DFT results

We ran r2SCAN+rVV10 on monoclinic Y₂ErCs₃Te₆ (C2/m) and found that its electron DOS effective mass is 1.2 mₑ, its NC (300 K) is 3.3e+19 cm^-3, its energy separation to the next conduction band is 0.28 eV, its effective mass of holes is 0.54 mₑ, its mdh* is 1.1 mₑ and its valence band effective density of states Nv at room temperature is 2.9e+19 cm^-3.

We ran r²SCAN on Y2Ni4RhGe3 (P-4m2) and found that its reflectance at 450 nm is 48 %, its reflectance at 550 nm is 54 %, its reflectance at 633 nm is 57 % and its reflectance at 650 nm is 57 %.

We ran r²SCAN on VIr3 (Pm-3m) and found that its V 3d partial density of states at the Fermi level per eV per V atom is 0.62 and its Ir 5d partial density of states at the Fermi level per eV per Ir atom is 0.35.

We ran r2SCAN+rVV10 on Na3TlPa2Se6 (C2/m) and found that its enthalpy of formation is -1.40 eV/atom.

We ran r²SCAN on cubic GaCuRuSc (F4̄3m) and found that its average Bader volume of Sc is 9.8 Å³, its average Bader volume of Ru is 20.3 Å³, its average Bader volume of Cu is 14.3 Å³ and its average Bader volume of Ga is 14.3 Å³.

We ran r2SCAN+rVV10 on the 193Ir Mössbauer spectrum of SnIrS4 (C2/m) and found that its isomer shift at Ir nuclei with respect to a metallic Ir absorber is -0.40 mm/s.

When Ti4MnPd (P4/mmm) is calculated with r²SCAN, the bulk modulus is 100 GPa.

We ran GW (G₀W₀@r2SCAN) on tetragonal Al₂CS (I4̄2d) and found that its calculated smallest direct band-gap energy Eg,dir is 2.97 eV, its QP weight at the VBM is 0.78 and its quasiparticle weight at the conduction band minimum is 0.82.

When tetragonal ZnZr₂Sc (P4mm) is calculated with r²SCAN, the L* value is 77, the a* coordinate in CIELAB color space is 4, the b* (CIELAB color) is 1 and the C* (CIELAB color) is 4.

When monoclinic Cu₂Sc₂P₃ (C2/m) is calculated with r²SCAN, the calculated energy gap is 0.00 eV.

We ran r2SCAN+rVV10 on monoclinic GdBaCl₅ (C2/c) and found that its magnitude of the Gd quadrupole coupling constant is 277 MHz and its highest pure quadrupole resonance frequency of gadolinium is 155 MHz.

When Y3In3ZrSe8 (R-3m) is calculated with r2SCAN+rVV10, the average Bader volume of Y is 15.2 Å³, the average Bader volume of In is 28.6 Å³, the average Bader volume of Zr is 13.8 Å³ and the average Bader volume of Se is 34.8 Å³.

We ran r²SCAN on Li3TlIn2O6 (C2/m) and found that its electron effective mass along [010] is 0.34 mₑ, its effective electron mass at 7° to the a direction is 0.35 mₑ and its effective electron mass at 7° to the ab-plane normal is 0.41 mₑ.

When ScHf4Se8 (R-3m) is calculated with r²SCAN, the EFG tensor eigenvalue Vzz for Sc is 0.74 ×10²¹ V/m², the ηQ(Sc) is 0.00, the magnitude of the Sc quadrupole coupling constant is 3.92 MHz and the highest pure quadrupole resonance frequency of scandium is 0.841 MHz.

When monoclinic SnCo₂Ge (P2₁/c) is calculated with r²SCAN, the absorption cross section per unit volume of a small sphere in water from 400 to 700 nm is 13 μm²/μm³ and the absorption cross section per unit volume of a small sphere in water from 700 to 1350 nm is 5.2 μm²/μm³.

When rhombohedral K₂RbSbF₆ (R3) is calculated with r²SCAN, the E_hull is 48 meV per atom, the cohesive energy is 3.83 eV/atom, the D_calc is 3.44 g cm⁻³ and the formation energy E_f calculated with spin–orbit coupling (SOC) is -2.796 eV/atom.

When SbO(PO4) (P212121) is calculated with r2SCAN shifted to the HSE06 gap, the refractive index n (λ → ∞) is 1.67, the ion-clamped dielectric constant is 2.80, the index of refraction at 589 nm is 1.69, the zero-frequency electronic birefringence Δn(0) is 0.011, the optical anisotropy Δn (589 nm) is 0.012 and the Abbe number is 53.

We ran HSE on Ba5AlMo2O11 (Pnma) and found that its calculated energy gap is 1.69 eV.

We ran r²SCAN on trigonal SnCdMgF₆ (P312) and found that its enthalpy of formation is -2.82 eV/atom.

When NaCrGeS3 (P21/m) is calculated with r2SCAN+rVV10, the enthalpy of formation is -0.94 eV/atom.

We ran r²SCAN on orthorhombic Mo₁₄NbSc (Cmmm) and found that its mean atomic volume is 16.0 Å³/atom.

We ran r²SCAN on orthorhombic MnCa₃N₄ (Pmn2₁) and found that its net spin moment is 0.12 μB/atom.

When CsSnSe3 (P-1) is calculated with r2SCAN+SOC, the spin splitting of the valence band is 0.00 meV, the valence-band spin-splitting coefficient α is 0.00 eV Å, the spin splitting ΔCB is 0.00 meV and the k-linear conduction-band spin-splitting coefficient is 0.00 eV Å.

When tetragonal Sn₆LaCa (P4/mmm) is calculated with r²SCAN, the interband part of Im ε(ω) at a photon energy of 3 eV is 9.9 and the interband part of Im ε(ω) at a photon energy of 5 eV is 5.7.